Simulation summary

We ran PBEsol on Hf2Sn intermetallic in Cmmm (remark: without LO-TO splitting) and found that its highest optical phonon frequency at Γ is 178 cm-1.
We ran PET-MAD-S 1.6 (machine-learned potential) on Ag5Mg intermetallic in R32 and found that its minimum optical phonon frequency ω_min at the Γ point (imaginary modes negative) is 68.72 cm-1.